crystal	symmetry	method	remark	result
In3GaTe2Se2	R3m	r²SCAN+rVV10	doubtful: the gap is so narrow that the bands may be inverted	hole eff. mass (directional harmonic avg.) 0.243 m0
K2LiSb	F-43m	r2SCAN meta-GGA	-	hole eff. mass (directional harmonic avg.) 0.467 m0
YScGa2O4Se2	I4mm	TASK	-	hole eff. mass (directional harmonic avg.) 0.726 m0
ordered YNaSTe0.5Se0.5	Amm2	r²SCAN-L	-	hole eff. mass (directional harmonic avg.) 0.411 m0; ΔE_mix vs. Cmmm YNaSSe and Cmmm YNaSTe 2.838 meV atom⁻¹
ordered PbS0.5Se0.5	C2/m	r2SCAN meta-GGA	doubtful	hole eff. mass (directional harmonic avg.) 0.145 m0
CaP4	P21/c	DFT (PBEsol)	doubtful: the gap is so narrow that the bands may be inverted	hole eff. mass (directional harmonic avg.) 0.536 m0
GaAsO4	Cmmm	TASK	-	hole eff. mass (directional harmonic avg.) 1.342 m0
AgMgAsS4	I-4	DFT (PBEsol)	-	hole eff. mass (directional harmonic avg.) 1.454 m0; arithmetic mean of the Voigt and Reuss shear moduli 17.74 GPa; Hill Young's modulus EH 45.56 GPa; elastic stiffness c11 57.17 GPa; elastic stiffness c12 35.35 GPa
CsKPdI3Cl	Pm	DFT (PBEsol)	doubtful	hole eff. mass (directional harmonic avg.) 0.920 m0
Ba2ZrPdO6	Fm-3m	optB88-vdW	doubtful	hole eff. mass (directional harmonic avg.) 2.602 m0
Ag2MgSnCl6	R3	r²SCAN+SOC	-	hole eff. mass (directional harmonic avg.) 1.856 m0
CaMg2As2O8	P-3	r2SCAN meta-GGA	doubtful	hole eff. mass (directional harmonic avg.) 7.960 m0
PtGeS2Se	C2/m	optB88-vdW	-	hole eff. mass (directional harmonic avg.) 1.027 m0
TiRhAs	F-43m	r2SCAN meta-GGA	-	hole eff. mass (directional harmonic avg.) 0.543 m0
Mg2PbZnSe4	I-42m	DFT-LDA	-	hole eff. mass (directional harmonic avg.) 0.697 m0; arithmetic mean of the Voigt and Reuss shear moduli 4.98 GPa; Hill Young's modulus EH 14.42 GPa; elastic stiffness c11 73.20 GPa; elastic stiffness c12 50.65 GPa
ordered Ga0.25Al0.75P0.5Sb0.5	Cm	DFT-LDA	-	hole eff. mass (directional harmonic avg.) 0.189 m0